DFT results

With harmonic transition-state theory on r2SCAN+rVV10//rev-vdW-DF2, we obtain for *Al(CH3)3Cl + *Ti(CH3)Cl2 → *Ti(CH3)2Cl2 + *Al(CH3)2Cl on Al-terminated Al3Ti(110) (remark: the same calculation in rev-vdW-DF2 missed its lab check on barriers; an adsorbate has partly split; the saddle is only one stage's, and another may be higher; DFT didn't follow the whole path) a lg(k_rev/s⁻¹) at 300 °C, site-normalised, unit coverages of 5.7.
Calculations on the elementary step TiI4* + H* → TiI3* + HI* on N/Ti-terminated TiN(100) with harmonic transition-state theory on RPBE//rev-vdW-DF2 (remark: a lower path, on which other bonds change too, may exist; DFT didn't follow the whole path) yield a lg(k_rev/s⁻¹) at 300 °C, site-normalised, unit coverages of 9.4.
Calculations on dissociation of adsorbed Mo(OH)Cl4 into MoOCl4* and H* on Si-terminated t-MoSi2(112) (tetragonal) with harmonic transition-state theory on r2SCAN+rVV10//rev-vdW-DF2 (remark: the same calculation in rev-vdW-DF2 missed its lab check on barriers; the surface itself rearranges) yield a lg(k_rev/s⁻¹) at 300 °C, site-normalised, unit coverages of 1.3.
Calculations on the surface reaction HI* + Cl* → HCl* + I* on the Ru(0001) surface with harmonic transition-state theory on RPBE//rev-vdW-DF2 yield a lg(k_rev/s⁻¹) at 300 °C, site-normalised, unit coverages of 7.1.
Calculations on the loss of one H atom from adsorbed Si2H6 to the Mo(110) surface, leaving SiH3SiH2* and H*, at a (CH3)3CN precoverage of 1.7 per nm² (periodic surface cell of 1.75 square nanometres) with harmonic transition-state theory on rev-vdW-DF2 (remark: this method missed its lab check on clean surfaces' barriers; the saddle is mainly another motion than the bond's breaking) yield a lg(k_rev/s⁻¹) at 300 °C, site-normalised, unit coverages of -13.9 and a log₁₀ of the reaction probability per gas-surface collision at 300 °C, without blocking by the layer of -1.7.
Calculations on CH3CH2CH2CH3(ads) → CH3CH2CH2CH2(ads) + H(ads) on Si-terminated Mo3Si(110) with harmonic transition-state theory on RPBE//rev-vdW-DF2 (remark: the barrier may be too low, as DFT didn't follow the whole path) yield a lg(k_rev/s⁻¹) at 300 °C, site-normalised, unit coverages of 5.2 and a log10 of the reaction probability per gas-surface collision at 300 °C of -17.4.
Calculations on SiHF3(ads) → SiHF2(ads) + F(ads) on the Ir(111) surface with harmonic transition-state theory on RPBE//rev-vdW-DF2 (remark: it probably has a faster way to split) yield a lg(k_rev/s⁻¹) at 300 °C, site-normalised, unit coverages of 8.2 and a log10 of the reaction probability per gas-surface collision at 300 °C of -16.9.
With harmonic transition-state theory on optB88-vdW//rev-vdW-DF2, we obtain for the reaction H2O2* → 2 OH* on W(110) (remark: the same calculation in rev-vdW-DF2 missed its lab check on barriers; no saddle, as the path falls straight to the products; a reactant or product has no intact minimum) a lg(k_rev/s⁻¹) at 300 °C, site-normalised, unit coverages of -17.8.
Calculations on Al(CH3)3Cl* + RhCl2* -> Al(CH3)2Cl* + Rh(CH3)Cl2* on Al/Rh-terminated RhAl (110) with harmonic transition-state theory on rev-vdW-DF2 (remark: this method missed its lab check on barriers; the saddle is only one stage's, and another may be higher; DFT didn't follow the whole path) yield a lg(k_rev/s⁻¹) at 300 °C, site-normalised, unit coverages of 4.3.
With harmonic transition-state theory on r2SCAN+rVV10//rev-vdW-DF2, we obtain for the reaction Si3H8* + Cl* → SiH3SiH2SiH2* + HCl* on Ni/Si-terminated NiSi(010) (axes b < a < c) (remark: the same calculation in rev-vdW-DF2 missed its lab check on barriers; a lower minimum than the products' lies just after the saddle) a lg(k_rev/s⁻¹) at 300 °C, site-normalised, unit coverages of 10.1.
Calculations on TaBr4(ads) → TaBr3(ads) + Br(ads) on Si-terminated TaSi2(10-12) with harmonic transition-state theory on r2SCAN+rVV10//rev-vdW-DF2 (remark: the same calculation in rev-vdW-DF2 missed its lab check on barriers; the surface itself rearranges) yield a lg(k_rev/s⁻¹) at 300 °C, site-normalised, unit coverages of 5.3.
Calculations on iodine transfer from adsorbed SiI3N(C(CH3)(NCH3))(CH3) to the Si-terminated (111) face of CoSi2 (forming SiI2N(C(CH3)(NCH3))(CH3)* + I*) with harmonic transition-state theory on RPBE//rev-vdW-DF2 yield a lg(k_rev/s⁻¹) at 300 °C, site-normalised, unit coverages of -5.1 and a log10 of the reaction probability per gas-surface collision at 300 °C of -19.1.
Calculations on the reaction Rh(Me-amd)(CO)2* → Rh(CH3NC(CH3)NCH2)(CO)2* + H* on Rh(111) (Me-amd: N,N'-dimethylacetamidinate) with harmonic transition-state theory on optB88-vdW//rev-vdW-DF2 (remark: the same calculation in rev-vdW-DF2 missed its lab check on barriers; a bond is so stretched that an adsorbate may be little more than its pieces; a ligand is bound by another atom than usual) yield a lg(k_rev/s⁻¹) at 300 °C, site-normalised, unit coverages of 7.2.
With harmonic transition-state theory on r2SCAN+rVV10//rev-vdW-DF2, we obtain for the reaction AlH(acac)* → Al(acac)* + H* on Al/Co-terminated CoAl(110) (acac: acetylacetonate) (remark: the same calculation in rev-vdW-DF2 missed its lab check on barriers; the slab's lower magnetic state isn't used) a lg(k_rev/s⁻¹) at 300 °C, site-normalised, unit coverages of 12.5.
With harmonic transition-state theory on r2SCAN+rVV10//rev-vdW-DF2, we obtain for AlBrI(ads) → AlBr(ads) + I(ads) on Al-terminated Al3Ta(110) (remark: the same calculation in rev-vdW-DF2 missed its lab check on barriers; the surface itself rearranges) a lg(k_rev/s⁻¹) at 300 °C, site-normalised, unit coverages of 11.5.
With harmonic transition-state theory on r2SCAN+rVV10//rev-vdW-DF2, we obtain for Cu(111): Si2H6* → 2 SiH3* (remark: the same calculation in rev-vdW-DF2 missed its lab check on barriers; it probably has a faster way to split) a lg(k_rev/s⁻¹) at 300 °C, site-normalised, unit coverages of 9.4 and a log10 of the reaction probability per gas-surface collision at 300 °C of 0.0.
Calculations on the reaction SiH3OCH3* → SiH2OCH3* + H* on Si-terminated NbSi2(10-12) with harmonic transition-state theory on optB88-vdW//rev-vdW-DF2 (remark: the same calculation in rev-vdW-DF2 missed its lab check on barriers; the surface itself rearranges) yield a lg(k_rev/s⁻¹) at 300 °C, site-normalised, unit coverages of 7.0.
With harmonic transition-state theory on RPBE//rev-vdW-DF2, we obtain for the reaction cyclo[CH(SiH3)CHCHCHCH]* → cyclo[CH(SiH2)CHCHCHCH]* + H* on Si/Ti-terminated C54-TiSi2(131) (axes a < b < c) (remark: an adsorbate has partly split) a lg(k_rev/s⁻¹) at 300 °C, site-normalised, unit coverages of 12.0.
Calculations on Si3H8(ads) → SiH3SiH2(ads) + SiH3(ads) on ZrSi2(021) (Si termination, axis order c < a < b) with harmonic transition-state theory on optB88-vdW//rev-vdW-DF2 (remark: the same calculation in rev-vdW-DF2 missed its lab check on barriers; the saddle is mainly another motion than the bond's breaking) yield a lg(k_rev/s⁻¹) at 300 °C, site-normalised, unit coverages of -2.5 and a log10 of the reaction probability per gas-surface collision at 300 °C of -0.5.
Calculations on the reaction cyclo[C(CH)CCCHCH]* → CHC(C)CHCHC* on Si-terminated NiSi2(111) with harmonic transition-state theory on rev-vdW-DF2 (remark: this method missed its lab check on barriers; the surface itself rearranges; the saddle has no imaginary mode on a rigid slab) yield a log10 kb(300 °C) in s⁻¹, backward reaction of 3.6.
Calculations on the formation of CH4* and Si* from SiCH3* and H* on the Ni-terminated (100) facet of delta-Ni2Si (axis convention b < a < c) with harmonic transition-state theory on optB88-vdW//rev-vdW-DF2 (remark: the same calculation in rev-vdW-DF2 missed its lab check on barriers; the surface itself rearranges) yield a lg(k_rev/s⁻¹) at 300 °C, site-normalised, unit coverages of -5.1.
With harmonic transition-state theory on rev-vdW-DF2, we obtain for the reaction RhF* + H* → Rh* + HF* on Si-terminated MnP-type RhSi(011) (axes b < a < c) (remark: this method missed its lab check on barriers; the saddle is only one stage's, and another may be higher; the barrier may be far too high, as the path may not begin at the reactant's lowest pose; the path may not begin at the reactant's pose; DFT didn't follow the whole path) a lg(k_rev/s⁻¹) at 300 °C, site-normalised, unit coverages of 10.3.
Calculations on the reaction W((CH3)3CN)2(CH3NCH2)(N(CH3)2)* → W((CH3)3CN)2(N(CH3)2)* + CH3NCH2* on Si-terminated tetragonal WSi2(112) with harmonic transition-state theory on r2SCAN+rVV10//rev-vdW-DF2 (remark: the same calculation in rev-vdW-DF2 missed its lab check on barriers; the surface itself rearranges; the barrier may be too low, as DFT didn't follow the whole path) yield a lg(k_rev/s⁻¹) at 300 °C, site-normalised, unit coverages of 1.3.
Calculations on Mo(H2O)(NH)* → Mo(NH)* + H2O* on the Mo/N-terminated β-Mo2N(001) surface with harmonic transition-state theory on r2SCAN+rVV10//rev-vdW-DF2 (remark: the same calculation in rev-vdW-DF2 missed its lab check on barriers; the program warned about an electronic state) yield a lg(k_rev/s⁻¹) at 300 °C, site-normalised, unit coverages of 10.4.